Simulation summary

| Compound | Space group | Method | Result |
|---|---|---|---|
| monoclinic Ca₃La₂Ir₂ | No. 12 | DFT (r2SCAN) | elastic tensor component C46 -4.2 GPa |
| triclinic Rb₇EuFe₆O₂(PO₄)₈ | No. 2 | r2SCAN+U | computed Eg (direct) 0.56 eV |